Computed values

At the r²SCAN+rVV10//rev-vdW-DF2 level, Al(CH3)2ClF adsorbed on Al-terminated Al3Ta(110) (remark: the same calculation in rev-vdW-DF2 missed its lab check) shows an energy of formation from Al(s), CH4(g), HCl(g), HF(g) and H2(g) of -3.39 eV.
According to r²SCAN+rVV10, tricarbonyl(trimethylenemethane)ruthenium adsorbed on a full inhibitor layer of HCOOH (bound by HCOOH + OH* → CHO2* + H2O; 4.1 per nm²) on amorphous SiO2 with 4.1 OH per 100 Å² of surface (A = 1.45 nm² per cell) (remark: one patch of a glass that a learned potential made; the slab has a lower form) has a d_min(H_molecule–Si_surface) of 3.02 Å, a h(Ru) of the precursor above the uppermost heavy atom of the unperturbed layer of 1.3 Å and a Bader net charge of the adsorbate of 0.02 e.
According to DFT-HSE06, interstitial Mo in HfSiO4 [I41/amd] (with the pure elements as reservoirs) (remark: a lower state may be missing; a hybrid suits this metal reservoir poorly; not checked against measurements) has a formation energy E_f of the defect with charge 0 for a Fermi level at the top of the valence band of 7.74 eV, a formation energy E_f of the defect with charge -2 for a Fermi level at the top of the valence band of 19.14 eV and a formation energy E_f of the defect with charge -4 for a Fermi level at the top of the valence band of 31.86 eV.
At the r²SCAN with semicore states level, an O atom (bonded to 2 In and 2 Zn at 1.99 to 2.17 Å) in amorphous In-Ga-Zn-O (In:Ga:Zn = 2:1:1) (defect-free, melt-quenched sample 5) (remark: such values missed their lab check; a learned potential made the glass) shows an electric quadrupole coupling constant C_Q of the O-17 nucleus of 2.21 MHz.
According to ωB97M-V/SMD//B3LYP-D4, the sixth transition state in the aqueous cleavage of the Si-N bond of SiF2-NH in the ring SiF2NH(SiH2NH)2 (a cluster model of silicon nitride) by acid hydrolysis with H3O⁺ (3 further explicit waters, etchant at 1 mol/L, associative path; at this point: 2 H transfers) has a Wiberg index of the scissile Si–N bond to the leaving group of 0.42, an IAO partial charge of the central Si of 1.88 e and an IAO partial charge of the leaving nitrogen atom of -0.94 e.
At the r²SCAN on r²SCAN+rVV10 geometries level, w-Al0.875Sc0.125N with a 180° domain wall on (11-20) (a-plane (armchair) inversion domain boundary, one random occupation of 240 lattice sites) (remark: not checked against measurements) shows a domain wall energy of 254 mJ/m² and a mean ΔE_DW,mig (flat wall, single step) of 270 mJ/m².
According to DFT-r2SCAN, an O atom (bonded to 3 Ga; 2.96 Å from the defect) at an O vacancy (charge 0; the missing O was bonded to 1 In and 2 Ga; nearest metals Ga at 1.3 Å, Ga at 1.6 Å, In at 2.2 Å, In at 3.4 Å and Ga at 3.4 Å) in amorphous In-Ga-Zn-O (In:Ga:Zn = 1:4:1) (remark: not checked against measurements; a learned potential made the glass; with the core hole its sign may differ) has an initial-state O 1s core-level binding energy shift relative to the O average in the defect-free film of 0.14 eV and an initial-state ΔBE(O 1s) vs. the same atom without the defect of 0.03 eV.
At the r²SCAN with HSE06 band edges + a polaron self-interaction correction level, Sr on Mg's site in MgO [Fm-3m] (remark: the host's gap may be too narrow) shows a transition level ε(+/0) measured from the VBM of 0.56 eV and a transition level ε(+/0) measured down from the CBM of 5.97 eV.
According to ωB97M-V without VV10//ωB97X-D3(BJ), gaseous tBuOH (name: tert-butanol) has a magnitude of the dipole moment of 1.61 D and an orientationally averaged static electronic polarizability of 8.63 Å^3.
According to ωB97M-V//r²SCAN+rVV10, the etch step *AlCl + HCl(g) → *AlCl-Cl + H (on 1 O) (HCl splitting its H-Cl bond; once the site has reacted with 1 HCl) on clean α-Al2O3(0001) (surface area of 1.37 nm² per cell) (remark: not checked against measurements) has a ΔE_ads before reaction (negative if bound) of -0.80 eV and a reaction energy from the separated reactants to the product of -0.24 eV.
At the scalar-relativistic Hartree-Fock level, an isolated Na⁰–Ba⁰ atom pair (unrestricted formalism, lowest electronic state obtained) (remark: unlike r2SCAN's) shows a difference between the numbers of majority- and minority-spin electrons at 0.4 Å of 3, a difference between the numbers of majority- and minority-spin electrons at 0.8 Å of 3 and a difference between the numbers of majority- and minority-spin electrons at 1 Å of 3.
According to r²SCAN-D4//ωB97X-D3(BJ), gaseous GaMe(NCO) (name: (isocyanato)(methyl)gallium) (remark: not checked against measurements) has an IE_v of 8.02 eV, an adiabatic ionisation energy of 7.05 eV, an electron affinity at the fixed neutral geometry of 1.32 eV, an EA_ad of 1.80 eV and an E(neutral) − E(anion) at the anion's equilibrium geometry of 2.17 eV.
According to DFT-r2SCAN, Mn at an interstitial site in diamond cubic Si [No. 227] (M_tot = 5 μ_B at q = +2, M_tot = 4 μ_B at q = +1) (remark: the carrier changes its orbital on the way; such barriers missed their lab check, and real ones can be far lower) has a Marcus barrier for electron capture in charge state +2 of 1.78 eV, a classical barrier for hole capture at charge state +1 (configuration-coordinate diagram) of 0.01 eV and an activation barrier for capture of a hole at charge +1, Marcus model of 0.01 eV.
According to r²SCAN-D4//ωB97X-D3(BJ), the dissociative attachment of a free electron to ZrI4 (gas phase, products ZrI3⁻ and I) (remark: not checked against measurements; a ground state's spin is unsure) has a thermochemical onset at 0 K of 1.62 eV.
According to HSE06 on r²SCAN+rVV10 geometries, an isolated slab with 6 metal-atom layers built from bulk ferroelectric Pca21 HfO2 in the (010) orientation (ε_biaxial = -3%, bare slab, polar axis ∥ [001]) (remark: this method missed its lab check; the k-mesh can miss a band edge) has an ionisation energy from the bulk band edge (mean of both faces) of 8.88 eV.
At the ωB97M-V//r²SCAN+rVV10 level, atomic O adsorbed on bare diamond(100), with symmetric dimers (2×1) (coverage of 0.99 nm⁻²) (remark: the same calculation in r2SCAN+rVV10 missed its lab check) shows an adsorbate binding energy E_b (more negative = stronger binding) of -4.92 eV and a binding energy relative to ½ O2 (negative = more stable than ½ O2) of -2.24 eV.
According to DD-PBE0, N_O in amorphous In-Ga-Zn-O (In:Ga:Zn = 3:1:1) (remark: a learned potential made the glass; not checked against measurements, and a related check on crystals missed; a single hole may be bound too weakly) has a standard deviation over sites of the effective correlation energy U of 0.43 eV.
At the rev-vdW-DF2//r²SCAN+rVV10 level, the reaction SiMe3(NMe2) → C5H14NSi* + H* (by C-H scission; SiMe3(NMe2) = (dimethylamino)trimethylsilane) on disordered RuO2 layer on Ru(0001), with 3.8 OH per nm² (a model of ruthenium's native oxide) (1.57 nm² cell) (remark: r2SCAN+rVV10 missed its lab check on barriers; its electronic state is in doubt; one patch of a glass that a learned potential made) shows an apparent barrier (transition state vs. separated reactants) of -0.15 eV.
According to CCSD(T)//ωB97X-D3(BJ), the gas-phase electron-impact dissociative ionization e + BH(PH3) → BH⁺ + PH3 + 2e (remark: not checked against measurements) has a thermochemical onset at 0 K of 10.45 eV.
At the PBEsol ΔSCF on r²SCAN+rVV10 geometries level, a surface O atom (bonded to Zr, and to Zr of the adsorbate; accepting an H bond from O; 0.4 Å above the adsorbate-free surface's top heavy atom) beside the adsorbed product of the step O-Zr(NEtMe)3* + H2O → O-Zr(NEtMe)2(OH)* + HNEtMe (earlier: Zr(NEtMe)4 binds at O-H and loses NEtMe as HNEtMe) on monoclinic ZrO2(-111) hydroxylated to 4.5 bridged OH groups/nm² (surface coverage 0.75 nm⁻²) (remark: its lab check passed, but had no case like this; the product may have lower forms) shows an E_B(O 1s) (adsorbate-free surface E_vac = 0, calibrated to one experimental line) of 534.63 eV and an O 1s binding energy shift relative to the substrate peak of -0.20 eV.
At the RPBE level, the (41-51) twin boundary in WC-type MoP (remark: not checked against measurements) shows a grain boundary energy of 1.728 J/m^2.
According to ωB97M-V//r²SCAN+rVV10, the ligand transfer F* + SiCl2(CH3)2 → Cl* + SiFCl(CH3)2, which hands Cl to the added Hf atom (originally bonded to 6 F) on HfF4(100) with one added HfF4 unit (1.52 nm² cell) (remark: r2SCAN+rVV10 missed its lab check on barriers) has an activation barrier relative to the adsorbed state of 0.64 eV, an energy of the transition state relative to the isolated reactants of -0.05 eV, an activation energy of the reverse reaction, measured from the adsorbed products of 0.99 eV and an overall activation barrier including product desorption (maximum energy increase from any state to a subsequent one) of 0.83 eV.
At the DFT-HSE06 level, interstitial Co in 3C-SiC [F-43m] (remark: a lower state may be missing; less sure for a partly filled d or f shell; this method missed its lab check) shows a transition level ε(+/0) measured from the VBM of 1.52 eV, a transition level ε(+/0) measured down from the CBM of 0.71 eV, a transition level ε(0/−) measured from the VBM of 1.98 eV and a transition level ε(0/−) measured down from the CBM of 0.25 eV.
At the DD-RSH-CAM level, a Be atom occupying an Al lattice site in ScAl7N8 [No. 8] (chemically ordered alloy, 2a site, 4 N neighbors, mean bond length 1.91 Å) shows a nearest-neighbour Be–N distance, charge state +1 of 1.76 Å, a displacement of Be from the lattice site in charge state +1 of 0.34 Å, a nearest-neighbour Be–N distance, charge state 0 of 1.69 Å, a displacement of Be from the lattice site in charge state 0 of 0.59 Å, a nearest-neighbour Be–N distance, charge state -1 of 1.79 Å and a displacement of Be from the lattice site in charge state -1 of 0.04 Å.